Computed values

Ca₃Pt₇Si₂ in R-3m, #166 | r2SCAN | bulk modulus 143 GPa
Zr₈C₃ON₃ in R-3m, #166 | r2SCAN | field gradient Vzz (C) 0.30 ×10²¹ V/m² | field gradient's asymmetry (C) 0.19 | field gradient Vzz (O) 0.91 ×10²¹ V/m² | field gradient's asymmetry (O) 0.00 | quadrupole coupling size (O) 0.561 MHz | highest NQR line (O) 0.168 MHz
Tl₂CaO₄ in Cmcm, #63 | r2SCAN | mean Bader basin volume (Tl) 15.6 Å³ | mean Bader basin volume (Ca) 11.8 Å³ | mean Bader basin volume (O) 13.5 Å³
SrAg₂BS₄ in I-42m, #121 | r2SCAN | nearest neighbours (B–S) 1.93 Å | nearest neighbours (Ag–S) 2.53 Å | nearest neighbours (Sr–S) 3.08 Å
K₃Na₃MnBr₈ in R-3m, #166 | r2SCAN+U+rVV10 | largest spin moment within a sphere 4.60 μB
C₁₄H₁₂F₂MnO₆ in P2₁/c, #14 | r2SCAN+rVV10 | elastic constant (C46) 1.2 GPa
Sr3CaS4 in P4/mmm | r2SCAN+rVV10 | distance to the next valence band 0.00 eV
Ba₂Ag₃US₆ in C2/m, #12 | r2SCAN+rVV10 | energy above hull 39 meV/atom | cohesive energy 4.54 eV/atom | density 5.90 g/cm³ | formation energy with spin-orbit coupling -1.345 eV/atom
Zr₇O₁₁N₂ in P1, #1 | r2SCAN | energy above hull 36 meV/atom | cohesive energy 7.40 eV/atom | density 5.96 g/cm³
C₇H₅CuN₅O₃ in P-1, #2 | r2SCAN+rVV10 | elastic constant (C44) 10.5 GPa | elastic constant (C55) 14.1 GPa | elastic constant (C66) 17.1 GPa | elastic constant (C14) -4.7 GPa | elastic constant (C15) -12.8 GPa | elastic constant (C16) 2.2 GPa
NaPd₆Si₄ in P-6m2, #187 | r2SCAN | nearest neighbours (Pd–Si) 2.42 Å | nearest neighbours (Na–Si) 3.00 Å
K₂MoO₂(PO₄) in Fmm2, #42 | HSE06 | calculated least direct gap 3.08 eV
ScHfPdAu in F-43m | r2SCAN | nearest neighbours (Hf–Pd) 2.90 Å | nearest neighbours (Sc–Au) 2.90 Å | nearest neighbours (Sc–Pd) 2.90 Å
W₂Si in Fddd, #70 | r2SCAN | absorption of a small sphere in water (400 to 700 nm) 13 μm²/μm³ | absorption of a small sphere in water (700 to 1350 nm) 4.2 μm²/μm³
Ba8Si in I4/mmm | r2SCAN | bulk modulus 9 GPa
NaTlSrF₆ in P-31c, #163 | r2SCAN shifted to the HSE06 gap | refractive index at long wavelengths 1.47 | electronic permittivity 2.16 | refractive index at 589 nm 1.48 | birefringence at long wavelengths 0.018 | birefringence at 589 nm 0.019 | Abbe number 55